First-principles data

At the HSE06 level, RbLiP2O6 (Fdd2) shows a calculated min. direct gap of 7.19 eV and a calculated SOC-corrected band gap of 7.19 eV.

At the HSE06 level, La2MgPdO6 (R-3) shows a calculated min. direct gap of 3.52 eV and a calculated SOC-corrected band gap of 3.52 eV.